Simulation summary

| Formula | System | Method | Remark | C 1s core-level shift (CLS) referenced to C bonded to 3 H and N in a free Zr(NMeEt)4 molecule [eV] |
|---|---|---|---|---|
| α-cristobalite SiO2(101) with 4.9 single silanols per nm² | C atom (in C9H24N3Zr; bonded to 3 H and N; 3.9 Å above the adsorbate-free surface's top heavy atom; one of 2 alike) of the adsorbed product of the step O-H* + Zr(NEtMe)4 → O-Zr(NEtMe)3* + HNEtMe, coverage 0.61 per nm² | HSE06 ΔSCF on r2SCAN+rVV10 geometries | not checked against measurements; the product may have lower forms | -0.07 |